DFT results

Pb2Se11 [P21] by HSE06 -> rate at which polar phonons scatter whichever carriers they scatter less 51.0 per ps
lead selenide PbSe4 [P2_12_12_1], level: amset-hse06, length: 12, thickness: 3, oxide: 0.7, gates: 2, supply: 0.6, off: -8 by HSE06 -> rate at which polar phonons scatter whichever carriers they scatter less 69.7 per ps